Computed values

gaseous SiH2(PH3) (name: dihydrido(phosphine)silicon) was studied in binary-encounter-Bethe (BEB) theory on Hartree-Fock orbitals with an ωB97M-V threshold (remark: not checked against measurements), where its ⟨σ_ion v⟩ for Maxwellian electrons at kT_e = 2 eV equals 8e-16 m³/s, its ⟨σ_ion v⟩ for Maxwellian electrons at kT_e = 3 eV equals 4.5e-15 m³/s, its ⟨σ_ion v⟩ for Maxwellian electrons at kT_e = 5 eV equals 2.2e-14 m³/s and its ⟨σ_ion v⟩ for Maxwellian electrons at kT_e = 10 eV equals 8.8e-14 m³/s.
Within CCSD(T) with measured sublimation enthalpies and rev-vdW-DF2's formation energy of the solid, the reaction Ta(CH3O)5(g) + 3 Al(CH3)3(g) → Al3Ta(s) + 3/2 CH3OH(g) + 7/2 CO(g) + 9 CH4(g) is found to have a reaction enthalpy ΔH at T = 298 K of 0.82 eV.
Within scalar-relativistic r²SCAN, an isolated pair of neutral He and B atoms (lowest electronic state found, spin-unrestricted) is found to have a mean-square total spin ⟨S²⟩ at a distance of 0.25 Å of 0.76, a mean-square total spin ⟨S²⟩ at a distance of 0.3 Å of 3.75, a mean-square total spin ⟨S²⟩ at a distance of 0.35 Å of 3.75, a mean-square total spin ⟨S²⟩ at a distance of 0.4 Å of 3.75, a mean-square total spin ⟨S²⟩ at a distance of 0.45 Å of 3.75 and a mean-square total spin ⟨S²⟩ at a distance of 0.5 Å of 3.75.
the aqueous cleavage of the Si-O bond of SiH3-OSiH3 (a cluster model of hydrogen silsesquioxane) by OH⁻ (3 further explicit waters, etchant at 1 mol/L, associative path) was studied in ωB97M-V/C-PCM//B3LYP-D4 (remark: this method missed its lab check; the change with temperature is unreliable; rough, as its top isn't a saddle), where its base-10 logarithm of the per-bond Eyring rate in s⁻¹ at 80 °C and an etchant concentration of 1 mol L⁻¹ equals 5.3.
Within DD-r²SCAN, Hf-site Ag (AgHf) in HfZrO4 (hafnium zirconate) (Pc, no. 7) (ordered phase of the alloy, minimum-energy defect configuration at each q) (remark: not checked against measurements) is found to have a lowest of the three principal elastic dipole components, charge -1, Fermi level pinned to the VBM (positive = lattice dilation) of -5.8 eV, a second-largest principal value of the elastic dipole tensor P_ij at q = -1 with the Fermi level at the valence band edge (positive sign for expansion) of 0.3 eV and a maximum principal elastic dipole, charge -1, E_F − E_VBM = 0 (positive for expansion) of 9.8 eV.
Pd3In (Pm-3m) (r2SCAN structure) was studied in PBEsol + Boltzmann transport with a constant mean free path (remark: not checked against measurements), where its transverse orbital magnetoresistance Δρ/ρ at Bλ = 100 T nm (averaged over three axes) equals 1.5 %, its transverse orbital magnetoresistance Δρ/ρ at Bλ = 1000 T nm (averaged over three axes) equals 38 %, its longitudinal orbital MR (three-axis average, field × mean free path = 100 T nm) equals 0.67 % and its longitudinal orbital MR (three-axis average, field × mean free path = 1000 T nm) equals 14 %.
Within PBE0-D3(BJ), the gas-phase reaction SiCl3(OMe) → SiCl2(OMe) + Cl is found to have a Si-Cl bond distance to the departing ligand in the reactant complex of 2.033 Å, a Σ(Wiberg-Mayer bond orders) to the leaving ligand of 0.88, a relaxed force constant (1/compliance constant) of the scissile bond of 292 N/m, a q_Bader(leaving ligand) in the reactant of -0.76 e and a vertical electronic dissociation energy (unrelaxed fragments) of 466 kJ/mol.
An N atom (bonded to 2 C and Hf, and to Ir of the surface; one of 3 alike) of intact adsorbed HfCp(NMe2)3 on uncovered (111) face of iridium (adsorbed at a surface density of 0.98 × 10¹⁴ per cm²) was studied in PBEsol ΔSCF on r²SCAN+rVV10 geometries (remark: not checked against measurements), where its N 1s binding energy shift with respect to N bound to 2 C and one Hf in gaseous CpHf(NMe2)3 after addition of the adsorbate-free surface's work function equals 1.49 eV.
Within r²SCAN on HSE06 geometries, the C-vacancy pair (CN–VN) in sinoite (disilicon dinitride oxide) (charge +3, spin 1/2, about C1 symmetry, nucleus: C with 3 Si at 1.75 to 1.85 Å, part of the defect and with the most spin) (remark: in a test radical the isotropic part was over 25% off the all-electron value) is found to have a carbon-13 contact hyperfine coupling of 125 MHz and a dipolar ¹³C hyperfine coupling constant T (A∥ = a_iso + 2T) of 68.9 MHz.
Within B2GP-PLYP-D3(BJ)//ωB97X-D3(BJ), dissociative ionization of gaseous BF by electron impact to give B + F⁺ + 2 e⁻ (remark: not checked against measurements) is found to have a thermochemical reaction threshold ΔE(0 K) of 25.09 eV.
An O atom (bonded to 2 In and 1 Ga at 1.80 to 2.19 Å) in a-InGaZnO (In:Ga:Zn = 2:1:1) (pristine structure from quench run 7) was studied in r²SCAN with semicore states (remark: such values missed their lab check; a learned potential made the glass), where its ¹⁷O quadrupolar coupling constant C_Q equals 5.61 MHz.
Within RPBE + transition-state theory with r²SCAN vibrations, ZrSi (zirconium monosilicide) (Cmcm, no. 63) (stoichiometric composition) (remark: the same calculation in r2SCAN missed its lab check on diffusion in compounds; a lower path may exist) is found to have a local Arrhenius slope −k_B ∂ln D/∂(1/T) at 300 °C for net-transport, non-tracer D of whole formula units along b of 6.35 eV, a log10 D_b of whole formula units (D_b in cm²/s, net transport along b, not tracer) at 100 °C of -84.4, a log10 D_b of whole formula units (D_b in cm²/s, net transport along b, not tracer) at 300 °C of -54.5 and a log10 D_b of whole formula units (D_b in cm²/s, net transport along b, not tracer) at 400 °C of -46.2.
Tetrakis(dimethylamido)hafnium adsorbed on a full inhibitor layer of (dimethylamino)trimethylsilane (bound by SiMe3(NMe2) → SiC3H9* + C2H6N*; 1.3 per nm²), less one molecule per cell, on clean (001) surface of C54-TiSi2 (A = 1.57 nm² per cell) was studied in transition-state theory on r²SCAN+rVV10 (remark: not checked against measurements; the inhibitors move aside, over an unknown barrier; the slab has a lower form; with estimated vibrations), where its activation energy of non-dissociative desorption at 250 °C (Arrhenius) equals 2.86 eV, its log10(ν_des / s⁻¹) for desorption of the intact molecule at 250 °C equals 24.1, its decadic logarithm of the molecular desorption rate constant in s⁻¹ at 150 °C equals -10.0, its decadic logarithm of the molecular desorption rate constant in s⁻¹ at 250 °C equals -3.5 and its decadic logarithm of the molecular desorption rate constant in s⁻¹ at 350 °C equals 0.9.
Within HSE06, polar orthorhombic (Pca21) Hf0.5Zr0.5O2 with La on 3.12% of the cation sites and Ta on 3.12% of the cation sites (stress-free, one quasi-random Hf15Zr15LaTaO64 cell) is found to have a mean static relative permittivity at constant strain of 23.7, an ε_aa(0) at fixed strain, a being the long axis of 20.3, a static relative permittivity ε_r along the b axis at constant strain of 25.8 and a static dielectric constant along the polar c axis at fixed strain of 24.9.
Within r2SCAN, an O atom (bonded to 3 In; 3.23 Å from the defect) at an O vacancy holding one H (charge -1; as H on metal; the missing O was bonded to 2 In, 1 Ga and 1 Zn; nearest metals Zn at 1.9 Å, In at 2.0 Å, In at 2.5 Å, Ga at 2.6 Å and Zn at 3.2 Å) in amorphous In-Ga-Zn oxide (In:Ga:Zn = 2:1:2) (remark: such values missed their lab check; a learned potential made the glass; metals trap two of the electrons, and in HSE06 such forms are almost never as stable as charge +1) is found to have a ¹⁷O quadrupolar coupling constant C_Q of 5.17 MHz and an electric field gradient asymmetry parameter of 0.19.
An Al atom (bonded to O and 2 C, and to O of the surface) of intact adsorbed AlMe2(OiPr) on (101) face of alpha-cristobalite SiO2 carrying 4.9 hydroxyls per square nanometre as single silanols (adsorbed at a surface density of 0.61 × 10¹⁴ per cm²) was studied in PBEsol ΔSCF on r²SCAN+rVV10 geometries (remark: its lab check passed, but had no case like this; its calibration, in a metal, may not carry over), where its Al 2p3/2 binding energy (referenced to the vacuum level of the adsorbate-free surface, calibrated to one measured line) equals 78.78 eV.
Shear displacement of 1/6[11-2] across the (111) slip plane in Al (aluminium) (Fm-3m, no. 225) (ε_⊥ = −3% (tension positive), energies as enthalpies at the resulting constant normal stress) was studied in r2SCAN, where its magnitude of the slip vector equals 1.631 Å.
the reaction Rh(C2H4)2Cp(g) → Rh(s) + 23/4 C(s) + 13/4 CH4(g) was studied in RPBE//rev-vdW-DF2 (remark: this method missed its lab check, putting depositions too far uphill), where its ZPE-uncorrected reaction energy (electronic energies only) equals -3.99 eV, its free energy of reaction, ΔG_r, at 200 °C and a partial pressure of 1 bar for each gas equals -5.27 eV, its free energy of reaction, ΔG_r, at 300 °C and a partial pressure of 1 bar for each gas equals -5.51 eV and its free energy of reaction, ΔG_r, at 400 °C and a partial pressure of 1 bar for each gas equals -5.74 eV.
An interstitial H atom (H_i) in AlN (aluminium nitride) (charge +1, C3v symmetry, atom: the defect's H, with 1 N as neighbours) was studied in r2SCAN, where its Einstein frequency along the stiffest axis (all other atoms fixed) equals 3465 1/cm, its middle principal Einstein frequency of the atom with the rest of the lattice held fixed equals 521 1/cm and its lowest principal Einstein frequency of the atom with the rest of the lattice held fixed equals 519 1/cm.
SiCl2* dissociation to SiCl* + Cl* at the (110) surface of molybdenum was studied in rev-vdW-DF2 (remark: not checked against measurements), where its reaction energy relative to isolated adsorbed species, without coadsorbate interactions equals -1.32 eV.
Within r2SCAN, the Zr-O pair (Zr_In–O_i) in c-indium sesquioxide (charge +1, on the In site with 6 O at 2.13 to 2.23 Å, atom: Zr with 7 O at 2.09 to 2.21 Å, part of the defect) is found to have a QTAIM atomic charge of Zr in the ground state of 2.63 e.
Within BEEF-vdW on rescaled rev-vdW-DF2 geometries, a single titanium solute atom on a substitutional site 2.2 Å below the (110) surface of tantalum (remark: the same calculation in rev-vdW-DF2 missed its lab check on pure metals) is found to have a Ti-for-Ta substitution energy vs. solid titanium and tantalum of 0.14 eV and a seg. energy (ref. like site at depth 4.6 Å, negative favors this site) of -0.04 eV.
An In atom (bonded to 6 O; 3.56 Å from the defect) at an O vacancy holding one H (charge +1; as H on metal; the missing O was bonded to 1 In, 1 Ga and 2 Zn; nearest metals Ga at 1.9 Å, Zn at 2.1 Å, Zn at 2.5 Å, In at 2.6 Å and Ga at 3.5 Å) in amorphous InGaZnO4 quenched at 3 K/ps was studied in r2SCAN (remark: not checked against measurements; a learned potential made the glass; without the cell's charged background, about 0.2 eV higher per unit of positive charge; with the core hole its sign may differ), where its ΔE_B(In 1s, initial state) with respect to the pristine-film In average equals -0.45 eV and its defect-induced initial-state shift in the In 1s binding energy of the same atom equals -0.06 eV.
Within ωB97X-D3(BJ), the transition state of the gas-phase ligand exchange Ir(acac)(CO)2 + SiH2I2 → IrI(CO)2 + SiH2IOC(CH3)(CHC(CH3)(O)) (singlet path, step 2 of 2; acac: acetylacetonate) is found to have an Ir-O bond length (bond that breaks during the reaction) of 2.11 Å, an Ir-O MBO (bond broken on reaction) of 0.33, a Si-I bond length (bond that breaks during the reaction) of 2.67 Å, a Si-I MBO (bond broken on reaction) of 0.71, an Ir-I bond distance (bond that forms during the reaction) of 2.65 Å and a Mayer bond order of the new Ir–I bond made by the reaction of 0.56.